{"compound": "Pt", "space_group": "Fm-3m, No. 225", "system": "P_i, P at its preferred site, with 6 Pt in its coordination shell", "method": "DFT-r2SCAN", "remark": "run without spin, though r2SCAN would give the crystal moments; rough, from a coarse k-mesh", "relaxation volume [Å³]": 20.5}
{"compound": "Al0.75Sc0.25N:Si,C (layered hexagonal, planarity enforced, Si = 8.33% of cations, C = 8.33% of anions)", "system": "unstressed, disorder represented by a single Al32Sc12Si4C4N44 quasirandom cell", "method": "r2SCAN+rVV10", "remark": "not checked against measurements", "energy relative to the wurtzite phase [meV per formula unit]": 168.1}
{"compound": "alpha-Al2O3", "space_group": "R-3c, No. 167", "system": "(F_O–Hf_Al) defect complex, charge -1, spin 1/2, about C1 symmetry, nucleus: Al with 5 O at 1.81 to 2.05 Å, 2.68 Å from the atom with the most spin", "method": "PBEsol on HSE06 geometries", "²⁷Al quadrupolar coupling constant [MHz]": -9.82, "local spin population from Voronoi analysis [electrons]": 0.123}
{"compound": "InF3(01-12)", "system": "reaction In* + 3 F* + 2 iPrOH(g) → In vacancy + InF(OiPr)2(g) + 2 HF(g) at a top In atom (originally bonded to 6 F), 1.17 nm² surface cell", "method": "r2SCAN+rVV10", "remark": "this method missed its lab check on which materials etch", "overall reaction energy, normalised to the number of atoms removed [eV]": 5.49}
{"compound": "a shorted capacitor of polar (Pca21) ZrO2 (001) between Ti-ended TiN(111) electrodes", "system": "8 cation planes thick, rock-salt TiN strained to fit the film, abrupt single-domain model, polarization counted from cubic fluorite, with 1/2 H added for each outermost cation at its top interface, at the bottom electrode", "method": "r2SCAN+rVV10", "remark": "this method missed its lab check; a band edge is near the Fermi level in r2SCAN+rVV10, so carriers may spill into the film; electrons in the film probably pin an interface's barrier; includes any change in the interface's bonding", "n-type Schottky barrier for P away from the electrode relative to P toward it [eV]": 0.65}
{"compound": "reaction RhO(EtCp)* → Rh(EtCp)* + O* on Rh(100)", "method": "harmonic transition-state theory on rev-vdW-DF2", "remark": "this method missed its lab check on barriers; a bond is so stretched that an adsorbate may be little more than its pieces", "log10 k_fwd (s⁻¹) at 200 °C": 8.7, "log10 k_fwd (s⁻¹) at 300 °C": 9.4, "log10 k_fwd (s⁻¹) at 400 °C": 9.9}
{"compound": "β-Si3N4(0001) surface with 6.0 NH2/nm² and 6.0 NH/nm²", "system": "reaction Si-N-H* + BCl3 → Si-N-BCl2* + HCl (next cycle's ligand exchange; following N-H* + SiCl4 → N-SiCl3* + HCl and then N-SiCl3* + NH3 → N-SiCl2(NH2)* + HCl and then N-SiCl2(NH2)* + NH3 → N-SiCl(NH2)2* + HCl and then N-SiCl(NH2)2* + NH3 → N-Si(NH2)3* + HCl; the grafted Si is bonded to one NH of the surface), 1.50 nm² supercell", "method": "HSE06-D3(BJ)//r2SCAN+rVV10", "remark": "not checked against measurements", "reactant Ead (negative for exothermic adsorption) [eV]": -1.86, "overall reaction energy ΔE (isolated reactants → isolated products) [eV]": -0.68, "energy of the separated products relative to the separated reactants for the best site identified [eV]": -0.85, "ΔE (separated reactants → adsorbed products, before desorption) [eV]": -0.97, "energy cost of releasing the product molecule from the surface into the gas phase [eV]": 0.29}
{"compound": "amorphous Si2N2O with 1.7 NH2, 3.4 OH and 3.4 NH per nm²", "system": "reaction NH2* + MeOH → OMe* + NH3 (surface group's replacement), 1.18 nm² cell", "method": "transition-state theory on HSE06-D3(BJ)//r2SCAN+rVV10", "remark": "not checked against measurements; its edge-sharing tetrahedra may be unusually reactive; one patch of a glass that a learned potential made", "log10 of the reaction rate per free site (s⁻¹) from the gas phase at 1 Torr and 100 °C": -4.4, "log10 of the reaction rate per free site (s⁻¹) from the gas phase at 1 Torr and 200 °C": -3.2, "log10 of the reaction rate per free site (s⁻¹) from the gas phase at 1 Torr and 300 °C": -2.4, "log10 of the reaction rate per free site (s⁻¹) from the gas phase at 1 Torr and 400 °C": -1.9}
{"compound": "amorphous Ga-Zn oxide (Ga:Zn = 2:1)", "system": "Ga atom (bonded to 5 O at 1.82 to 2.22 Å), defect-free, quenched sample 3", "method": "r2SCAN with semicore states", "remark": "such values missed their lab check; a learned potential made the glass", "⁷¹Ga C_Q [MHz]": -20.0}
{"compound": "polar orthorhombic (Pca21) Hf0.5Zr0.5O2 with Ag on 6.25% of the cation sites and compensating vacancies on 4.69% of the O sites", "system": "zero pressure, single Hf15Zr15Ag2O61 SQS realization, uniform (no nucleation or domain walls) switching through the tetragonal phase", "method": "r2SCAN+rVV10", "remark": "the tetragonal structure is distorted", "cell volume per cation at the saddle point [Å³]": 33.75, "calculated electronic band gap (at the transition state) [eV]": 2.98}
{"compound": "adlayer of cod on Al/Cu-terminated η2-CuAl(001) (axes b < c < a)", "system": "1.48 nm² cell, cod: 1,5-cyclooctadiene", "method": "rev-vdW-DF2", "work function at an adsorbate density of 2.7 nm⁻² [eV]": 4.49, "mean atoms-in-molecules (Bader) net charge per adsorbate at 2.7 per square nanometre [e]": -1.26}
{"compound": "a 4-atom In cluster on bare wurtzite ZnO(10-10)", "system": "lowest heaped or upright form", "method": "r2SCAN+rVV10", "shortest intracluster In–In distance [angstrom]": 2.87, "shortest distance to a surface O atom [angstrom]": 2.25, "sum of the Bader charges of the cluster atoms [e]": 1.08, "Hirshfeld-partitioned net spin moment on the supported cluster [μB]": 0.0, "adhesion energy from a single-point free-cluster reference at the supported geometry (positive if bound) [eV]": 4.15}